Calculated properties

compound & space group & system & method & remark & result \\
\hline
cyclo[CH(SiCl$_{3}$)CHCHCHCH] on Ru/Si-terminated CsCl-type RuSi(110) & - & - & detailed balance with unit sticking on r2SCAN+rVV10//rev-vdW-DF2 & the same calculation in rev-vdW-DF2 missed its lab check on binding energies & common logarithm of the desorption rate coefficient k$_{des}$ in s⁻¹ at 200 °C 3.3; common logarithm of the desorption rate coefficient k$_{des}$ in s⁻¹ at 300 °C 6.0; common logarithm of the desorption rate coefficient k$_{des}$ in s⁻¹ at 400 °C 7.9 \\
transfer of one fluorine atom from RhF$_{6}$* to the surface, leaving RhF$_{5}$*, on H-modified RhAl(110) (Al/Rh-terminated, 11.9 preadsorbed H/nm²) & - & 1.01 nm² cell & optB88-vdW//rev-vdW-DF2 & the same calculation in rev-vdW-DF2 missed its lab check on clean surfaces' barriers; only an estimate, as no saddle converged; a reactant or product has no intact minimum & apparent activation barrier, referenced to the gas-phase reactant -7.09 eV \\
tetragonal rutile tin dioxide & - & point defect Ga$_\text{Sn}$, charge +1, spin 1, about C2v symmetry, nucleus: Sn with 6 O at 2.01 to 2.19 Å, 2.19 Å from the atom with the most spin, mean of 2 alike & HSE06 & the isotropic part lacks core polarization & isotropic ¹¹⁹Sn hyperfine coupling constant A$_{iso}$ 57.5 MHz; anisotropic ¹¹⁹Sn hyperfine coupling constant b (A∥ = a + 2b) 2.44 MHz \\
α-cristobalite SiO$_{2}$(101) with 4.9 Q³ silanols/nm² & - & Zr atom (bonded to 4 F, and to 2 O of the surface) of intact adsorbed ZrF4, coverage 0.61 per nm² & r2SCAN ΔSCF on r2SCAN+rVV10 geometries & not checked against measurements; less sure for a transition metal in a compound & zirconium 3d5/2 core-electron binding energy shift (ΔCEBE) from Zr bonded to 4 F in gaseous ZrF$_{4}$ -1.41 eV; ΔBE_initial(Zr 3d5/2) vs. Zr bonded to 4 F in ZrF$_{4}$(g) -0.38 eV; Zr 3d5/2 BE shift due to final-state effects, referenced to Zr with 4 bonded F neighbors in ZrF$_{4}$ vapor -1.03 eV \\
gas-phase CO⁺ formation via e⁻ + BH$_{2}$(CO) → BH$_{2}$ + CO⁺ + 2e⁻ & - & - & PBE0-D3(BJ)//ωB97X-D3(BJ) & not checked against measurements & thermochemical onset at 0 K 16.54 eV \\
CH$_{3}$CHO on Ru(0001) & - & - & optB88-vdW//rev-vdW-DF2 & the same calculation in rev-vdW-DF2 missed its lab check on binding energies & Gibbs free energy change on adsorption (harmonic) at 200 °C and 10 Pa 0.13 eV; Gibbs free energy change on adsorption (harmonic) at 300 °C and 10 Pa 0.40 eV; Gibbs free energy change on adsorption (harmonic) at 400 °C and 10 Pa 0.67 eV \\
H interstitial in amorphous Ga-Zn-O (Ga:Zn = 1:1) & - & - & HISS & a learned potential made the glass; leaves out levels buried in the valence band & scatter (standard deviation) over sites of the occupied Kohn-Sham level of H, q = -1 0.28 eV \\
N dangling bond (backed by two Si) near the interface of Si$_{3}$N$_{4}$ on Si(001) & - & 0.1 Å into the amorphous Si3N4 from interface 2, Fermi level at the VBM of Si, against H2 molecules & HISS & one site in one model; not checked against measurements & defect formation energy with the hydrogen-passivated site as the starting structure, charge +1 3.38 eV; defect formation energy with the hydrogen-passivated site as the starting structure, charge 0 2.75 eV; defect formation energy with the hydrogen-passivated site as the starting structure, charge -1 2.86 eV \\
m-HfO2 & - & Tc on Hf's site, net spin 0 μB at charge -3 and 1 μB at charge -4, in a metastable form at charge -3 & r²SCAN & one charge is never the lowest (negative U); a lower electronic state was found; such values missed their lab check & ΔE$_{rel}$ at q = -3, initial geometry q = -4 0.95 eV; dimensionless Huang–Rhys coupling constant S for the defect relaxing in charge state -3 from its charge -4 geometry 30; accepting-mode phonon energy ħΩ for charge state -3, along the -3/-4 configuration coordinate 25 meV; ΔE$_{rel}$ at q = -4, initial geometry q = -3 0.99 eV; dimensionless Huang–Rhys coupling constant S for the defect relaxing in charge state -4 from its charge -3 geometry 31; accepting-mode phonon energy ħΩ for charge state -4, along the -3/-4 configuration coordinate 26 meV \\
clean copper (111) surface & - & reaction HfCl4 → HfCl3* + Cl*, 0.88 nm² cell, gas at 10 Pa & transition-state theory on rev-vdW-DF2//r2SCAN+rVV10 & this method missed its lab check on sticking probabilities; the product can fall back, so it assumes a further step that takes 1 s & log10 of the net rate per site in s⁻¹ at 150 °C, ignoring competing reactions -4.6; log10 of the net rate per site in s⁻¹ at 250 °C, ignoring competing reactions -6.1; log10 of the net rate per site in s⁻¹ at 350 °C, ignoring competing reactions -7.0; log10 of the net rate per site in s⁻¹ at 450 °C, ignoring competing reactions -7.7 \\
the reaction Mo(N(CH3)2)2* → Mo(CH3NCH2)(N(CH3)2)* + H* on Mo/N-terminated β-Mo2N(001) & - & - & RPBE//rev-vdW-DF2 & this method puts whole depositions too far uphill & ΔE$_{r}$ (each adsorbed species calculated separately) -0.21 eV \\
formation of [In(NH$_{3}$)(H$_{2}$O)$_{5}$]³⁺ from [In(H$_{2}$O)$_{6}$]³⁺ and NH$_{3}$ in water with loss of H$_{2}$O & - & - & ωB97M-V/SMD//B3LYP-D4 with no outer waters & this method missed its lab check; the method's mean absolute error on like measurements is 8.1 log units & log10 of the stability constant at 25 °C 8.8; standard molar Gibbs energy of reaction at 25 °C -50.1 kJ/mol \\
Rh(111) with a terrace Cl density of 4.0 per nm² & - & etch step *RhCl2 + *Cl → RhCl3(g) (the Rh is an adatom, and takes Cl from the terrace), 0.99 nm² cell & RPBE//r2SCAN+rVV10 & not checked against measurements; a higher saddle may lie on the way; its electronic state is in doubt; r2SCAN+rVV10's magnetism here may be an artefact & activation energy 0.29 eV; E$_{TS}$ − E$_{products}$(ads) 0.07 eV \\
amorphous Si3N4 with 4.3 NH2 and 4.3 NH per nm² & - & reaction [C2F3O2]* + Hf(NMe2)4 → NMe2* + [C2F3O2]Hf(NMe2)3 (Hf(NMe2)4 = tetrakis(dimethylamido)hafnium) at a full inhibitor layer of CF3COOH (bound by CF3COOH + NH2* → C2O2F3* + NH3; 3.4 per nm²), 1.16 nm² cell & rev-vdW-DF2//r2SCAN+rVV10 & not checked against measurements; an unconfirmed saddle; its edge-sharing tetrahedra may be unusually reactive; one patch of a glass that a learned potential made; the slab has a lower form & transition-state level, with the zero of energy at the separated reactants 2.12 eV; activation barrier relative to the adsorbed state 2.74 eV \\
hydrogenated amorphous silicon carbide (a-SiC:H, 42 at.% H, Si$_{40}$C$_{44}$H$_{60}$ cell) & - & one triplet O2 molecule, at one cell's bottleneck, centred 1.3 Å from the nearest atom of the undisturbed glass, closest contact O to H 2.06 Å & transition-state theory on r2SCAN+rVV10 & not checked against measurements; the glass is a bond-switching model; the search can miss sites where the gas takes an electron or reacts; uncertain by an order of magnitude or more; a real film may be far more permeable & log10 of that cell's dilute-gas permeability in mol/(m s Pa) at 25 °C -28.6; log10 of that cell's dilute-gas permeability in mol/(m s Pa) at 200 °C -23.6; log10 of that cell's dilute-gas permeability in mol/(m s Pa) at 400 °C -21.0 \\
adsorbate-free Mo(110) & - & surface Mo atom (bonded to 10 Mo, and to 2 Si of the adsorbate; level with the adsorbate-free surface's top heavy atom) beside reacted Si2Cl6 (split into 2 × ClSi (on Mo) and 4 × Cl (on Mo)), coverage 0.89 per nm² & RPBE ΔSCF on r2SCAN+rVV10 geometries & its lab check passed, but had no case like this; other products may be lower & BE(Mo 3d5/2) relative to the Fermi edge with single-line experimental calibration 227.61 eV; Mo 3d5/2 binding energy shift relative to the substrate peak -0.29 eV \\
pair of neutral Si and Sc atoms in vacuum & - & lowest electronic state found, relative to the separate atoms & scalar-relativistic Hartree-Fock & not checked against measurements & pair potential V(r) at r = 1.6 Å 7.684 eV; pair potential V(r) at r = 1.8 Å 3.895 eV; pair potential V(r) at r = 2 Å 1.601 eV; pair potential V(r) at r = 2.2 Å -0.034 eV \\
Si(111) with one H bonded to every outermost Si atom & - & etch step (*Si)SiCl3 → *SiCl + SiCl2(g) (SiCl2 leaving), 1.15 nm² cell & r2SCAN+rVV10 & - & ΔZPE of the barrier -0.04 eV; ZPE correction to the reaction energy with products fully separated -0.06 eV \\
N_O defect in melt-quenched amorphous InGaZnO$_{4}$ (quench rate: 270 K/ps) & - & at an O site originally bonded to Zn at 2.00 Å, Zn at 2.00 Å, In at 2.09 Å, Ga at 2.26 Å, Fermi level at the conduction band minimum, against ½N2 and ½O2 & HSE06 & a learned potential made the glass; not checked against measurements, and a related check on crystals missed; one site in one model & defect formation energy E^f[X^q] for q = -1 3.87 eV \\
a shorted capacitor of wurtzite Al0.67Sc0.33N (0001) on Pt(111) and under Ti-ended TiN(111) & - & 8 cation planes thick, ordered alloy with zigzag chains of the rarer cation, fcc Pt and rock-salt TiN strained to fit the film, abrupt single-domain model, polarized away from the top interface, at the interface that the polarization points away from & r2SCAN+rVV10 & not checked against measurements; the top electrode is strained by up to 5.6% & interfacial Sc–Ti contact density (Sc in the film, Ti in the electrode) 14.5 per nm²; minimum Sc(film)–Ti(electrode) interatomic distance d$_{min}$ 2.70 Å; average Sc(film)–Ti(electrode) bond length 3.18 Å \\
nickel monoaluminide (NiAl) & Pm$\bar{3}$m & 0.2 at.% excess Ni & RPBE + dilute-defect thermodynamics & the same calculation in r2SCAN missed its lab check on diffusion in compounds & effective diffusion activation energy at 300 °C, Al-site vacancy mechanism, E$_{f}$ + E$_{m}$ 2.54 eV; effective diffusion activation energy at 300 °C, Ni-site vacancy mechanism, E$_{f}$ + E$_{m}$ 3.34 eV; Q$_{eff}$ (300 °C, Al antisite-vacancy pair, formation + migration) 5.53 eV; Q$_{eff}$ (300 °C, Ni antisite-vacancy pair, formation + migration) 2.51 eV; total effective activation energy Q for diffusion by Ni_i at 300 °C, sum of interstitial formation and migration terms 3.49 eV \\
pair of neutral Be and Rb atoms in vacuum & - & lowest electronic state found, positive if the Rb end is positive & scalar-relativistic r2SCAN & - & dipole moment with the atoms 0.8 Å apart 0.82 D; dipole moment with the atoms 0.9 Å apart 4.64 D; dipole moment with the atoms 1 Å apart 5.19 D; dipole moment with the atoms 1.1 Å apart 3.58 D; dipole moment with the atoms 1.2 Å apart 4.36 D; dipole moment with the atoms 1.3 Å apart 5.02 D \\
reaction HF + SiF$_{3}$(SiH$_{3}$) → SiF$_{4}$ + SiH$_{4}$ in aqueous solution & - & undissociated molecules at 1 mol/L in pure water, no explicit solvent & LC-ωPBE-D3(BJ)/SMD//B3LYP-D4 & checked against only a few measurements; the continuum hydrates HF too weakly & Gibbs free energy of reaction at 25 °C -116.1 kJ/mol \\
gas-phase ionizing electron–W(O)H2 collision yielding O + WH2⁺ + 2e with the ion in a rearranged structure & - & - & r2SCAN-D4//ωB97X-D3(BJ) & not checked against measurements & thermochemical onset at 0 K 16.08 eV \\
amorphous indium gallium zinc oxide with an atomic ratio of In:Ga:Zn = 2:1:3 & - & O atom (bonded to 1 In and 3 Zn; 3.57 Å from the defect) at interstitial H (charge -1; as a hydroxyl; nearest metals Zn at 2.3 Å, Zn at 2.4 Å, Zn at 2.5 Å, In at 2.5 Å and Zn at 2.7 Å) & HSE06 on r2SCAN geometries & such values missed their lab check; a learned potential made the glass; it may ionize in a larger cell; metals trap two of the electrons, and in HSE06 such forms are almost never as stable as charge +1; includes a lasting rearrangement of the glass & ¹⁷O NMR quadrupolar coupling parameter C_Q -3.07 MHz \\
surface reaction C5H5* → cyclo[CCHCHCHCH]* + H* on NiSi$_{2}$(111) (Si termination) & - & - & harmonic transition-state theory on r2SCAN+rVV10//rev-vdW-DF2 & the same calculation in rev-vdW-DF2 missed its lab check on barriers & log10(k$_{f}$/s⁻¹) at 200 °C 0.2; log10(k$_{f}$/s⁻¹) at 300 °C 2.3; log10(k$_{f}$/s⁻¹) at 400 °C 3.7; log10 of the site-normalized backward rate constant in s⁻¹ at unit coverages, 300 °C 1.9 \\
pair of neutral Sc and Pb atoms in vacuum & - & lowest electronic state found, spin-unrestricted & scalar-relativistic r2SCAN & - & N↑ − N↓ at 1.3 Å separation 1; N↑ − N↓ at 1.4 Å separation 1; N↑ − N↓ at 1.5 Å separation 1; N↑ − N↓ at 1.6 Å separation 1; N↑ − N↓ at 1.8 Å separation 1; N↑ − N↓ at 2 Å separation 1 \\
gaseous NiCp(OH) & - & name: (cyclopentadienyl)(hydroxo)nickel & ωB97M-V//ωB97X-D3(BJ) & the singlet is spin-contaminated, so the true gap is probably about twice this & triplet-to-singlet electronic energy change 0.51 eV \\
reaction W((CH3)3CN)2(N(CH3)2)* → W((CH3)3CN)(N(CH3)2)* + (CH3)3CN* on Si-terminated tetragonal WSi2(112) & - & - & harmonic transition-state theory on optB88-vdW//rev-vdW-DF2 & the same calculation in rev-vdW-DF2 missed its lab check on barriers & log10(k$_{f}$/s⁻¹) at 200 °C 2.1; log10(k$_{f}$/s⁻¹) at 300 °C 4.1; log10(k$_{f}$/s⁻¹) at 400 °C 5.6; log10 of the site-normalized backward rate constant in s⁻¹ at unit coverages, 300 °C -1.8 \\
clean tungsten (110) surface & - & reaction MoO2(acac)2 → MoO(acac)2* + O* (MoO2(acac)2 = bis(acetylacetonato)dioxomolybdenum), 1.48 nm² cell & rev-vdW-DF2//r2SCAN+rVV10 & r2SCAN+rVV10 missed its lab check on barriers; a higher saddle may lie on the way; other bonds change too; the saddle may be that of another motion & transition-state level, with the zero of energy at the separated reactants -5.50 eV; maximum barrier from a local minimum on the reaction path 0.07 eV \\
amorphous indium gallium zinc oxide with an atomic ratio of In:Ga:Zn = 1:4:1 & - & Ga atom (neighbours O at 1.86, 1.86 and 1.88 Å; H at 1.60 Å; nearest metal Ga at 3.02 Å; 1.6 Å from the defect) at an O vacancy holding two H (charge 0; as two H on metals; the missing O was bonded to 3 Ga; nearest metals Ga at 1.8 Å, Ga at 2.0 Å, Ga at 2.4 Å, Ga at 2.8 Å and Zn at 3.2 Å) & r²SCAN & such values missed their lab check; a learned potential made the glass & ⁷¹Ga QCC (C_Q) 18.2 MHz; EFG asymmetry parameter η 0.77 \\
antipolar orthorhombic (Pbca) ZrO$_{2}$ co-doped with 3.12 cat.% Ca and 6.25 cat.% Ta & - & stress-free, one quasi-random Zr29Ta2CaO64 cell & HSE06 on r2SCAN+rVV10 geometries & not checked against measurements & ΔE vs. Pca2_1 -7.8 meV per formula unit \\